{"formula": "GaPdNiLa", "sg": "P-3m1, no. 164", "xc": "DFT (r2SCAN)", "ρλ product along the least favorable axis [×10⁻¹⁶ Ω m²]": 22.3}
{"formula": "CuPtLaGe2", "sg": "I-4m2, no. 119", "xc": "DFT (r2SCAN)", "ρλ product along the least favorable axis [×10⁻¹⁶ Ω m²]": 16.9}
{"formula": "Cu10Si3", "sg": "P63/m, no. 176", "xc": "DFT (r2SCAN)", "ρλ product along the least favorable axis [×10⁻¹⁶ Ω m²]": 13.3}
{"formula": "YbMnSi", "sg": "Pnma", "xc": "DFT (r2SCAN)", "ρλ product along the least favorable axis [×10⁻¹⁶ Ω m²]": 62.4}
{"formula": "SrPtAuSn2", "sg": "P4/nmm", "xc": "DFT (r2SCAN)", "ρλ product along the least favorable axis [×10⁻¹⁶ Ω m²]": 25.4}
{"formula": "Pt2CoFe", "sg": "I4/mmm, no. 139", "xc": "DFT (r2SCAN)", "ρλ product along the least favorable axis [×10⁻¹⁶ Ω m²]": 10.7, "current spin polarization [%]": 56}
{"formula": "CaMnCoP2", "sg": "I-4m2", "xc": "DFT (r2SCAN)", "ρλ product along the least favorable axis [×10⁻¹⁶ Ω m²]": 26.1, "current spin polarization [%]": 82}
{"formula": "RhNbTiHf", "sg": "P4mm, no. 99", "xc": "DFT (r2SCAN)", "ρλ product along the least favorable axis [×10⁻¹⁶ Ω m²]": 15.5}
{"formula": "RhNiFe", "sg": "I4mm, no. 107", "xc": "DFT (r2SCAN)", "ρλ product along the least favorable axis [×10⁻¹⁶ Ω m²]": 12.0, "current spin polarization [%]": 83}
{"formula": "PdUAs2", "sg": "P4/nmm, no. 129", "xc": "DFT (r2SCAN)", "ρλ product along the least favorable axis [×10⁻¹⁶ Ω m²]": 123, "current spin polarization [%]": -64}
{"formula": "GaAgMg14", "sg": "Amm2, no. 38", "xc": "DFT (r2SCAN)", "ρλ product along the least favorable axis [×10⁻¹⁶ Ω m²]": 15.7}
{"formula": "Fe4Ge", "sg": "P-1, no. 2", "xc": "DFT (r2SCAN)", "ρλ product along the least favorable axis [×10⁻¹⁶ Ω m²]": 14.8, "current spin polarization [%]": 73}
{"formula": "CrB-type GaSc", "xc": "DFT (r2SCAN)", "ρλ product along the least favorable axis [×10⁻¹⁶ Ω m²]": 22.6, "current spin polarization [%]": 30}
{"formula": "Al3Ni2Mg2", "sg": "C2/m, no. 12", "xc": "DFT (r2SCAN)", "ρλ product along the least favorable axis [×10⁻¹⁶ Ω m²]": 24.1}
{"formula": "Y8P3Se4S", "sg": "R-3m, no. 166", "xc": "DFT (r2SCAN)", "ρλ product along the least favorable axis [×10⁻¹⁶ Ω m²]": 30.2}
{"formula": "Ga2Mo3VC2", "sg": "P3m1, no. 156", "xc": "DFT (r2SCAN)", "ρλ product along the least favorable axis [×10⁻¹⁶ Ω m²]": 39.1, "current spin polarization [%]": 6}
{"formula": "Ba4As", "sg": "Fdd2, no. 43", "xc": "r2SCAN+rVV10", "ρλ product along the least favorable axis [×10⁻¹⁶ Ω m²]": 878, "current spin polarization [%]": 13}
{"formula": "Sn3GaPd4La2", "sg": "P-4m2, no. 115", "xc": "DFT (r2SCAN)", "ρλ product along the least favorable axis [×10⁻¹⁶ Ω m²]": 25.9}
{"formula": "In2ZnPt2PdHf3", "sg": "Amm2, no. 38", "xc": "DFT (r2SCAN)", "ρλ product along the least favorable axis [×10⁻¹⁶ Ω m²]": 345}
{"formula": "ZrPTe", "sg": "P4/nmm, no. 129", "xc": "r2SCAN+rVV10", "ρλ product along the least favorable axis [×10⁻¹⁶ Ω m²]": 294}
{"formula": "Rh4Sc4Y3", "sg": "Immm, no. 71", "xc": "DFT (r2SCAN)", "ρλ product along the least favorable axis [×10⁻¹⁶ Ω m²]": 36.9}
{"formula": "Zn3Ag2Ba", "sg": "P6/mmm, no. 191", "xc": "DFT (r2SCAN)", "ρλ product along the least favorable axis [×10⁻¹⁶ Ω m²]": 16.3}
{"formula": "Cr2ScB2", "sg": "I4/mmm, no. 139", "xc": "DFT (r2SCAN)", "ρλ product along the least favorable axis [×10⁻¹⁶ Ω m²]": 24.8}
{"formula": "InZn2Hf2", "sg": "P4/mbm, no. 127", "xc": "DFT (r2SCAN)", "ρλ product along the least favorable axis [×10⁻¹⁶ Ω m²]": 24.9}
{"formula": "YAu2ZnAl2", "sg": "P-3m1", "xc": "DFT (r2SCAN)", "ρλ product along the least favorable axis [×10⁻¹⁶ Ω m²]": 15.2}
{"formula": "Ir2Y3Ge4", "sg": "C2/m, no. 12", "xc": "DFT (r2SCAN)", "ρλ product along the least favorable axis [×10⁻¹⁶ Ω m²]": 38.8}
{"formula": "AuZr3C", "sg": "Cmcm, no. 63", "xc": "DFT (r2SCAN)", "ρλ product along the least favorable axis [×10⁻¹⁶ Ω m²]": 28.5}
{"formula": "FeMnCaGe2", "sg": "I-4m2, no. 119", "xc": "DFT (r2SCAN)", "ρλ product along the least favorable axis [×10⁻¹⁶ Ω m²]": 626}
{"formula": "Ni2Sc3Si4", "sg": "C2/m, no. 12", "xc": "DFT (r2SCAN)", "ρλ product along the least favorable axis [×10⁻¹⁶ Ω m²]": 39.9}
{"formula": "In2CoMg6", "sg": "P-62m, no. 189", "xc": "DFT (r2SCAN)", "ρλ product along the least favorable axis [×10⁻¹⁶ Ω m²]": 21.3}
{"formula": "Hf5N2", "sg": "C2/c, no. 15", "xc": "DFT (r2SCAN)", "ρλ product along the least favorable axis [×10⁻¹⁶ Ω m²]": 27.3}
{"formula": "Sr3Ag3Sn8", "sg": "C2/m", "xc": "DFT (r2SCAN)", "ρλ product along the least favorable axis [×10⁻¹⁶ Ω m²]": 78.8}